Calculated properties

At the RPBE level, (11$\bar{2}$4)[1$\bar{1}$00] STGB in hcp Os (remark: the same calculation in r2SCAN missed its lab check) shows an excess energy of the grain boundary per unit area of 2.238 J m⁻².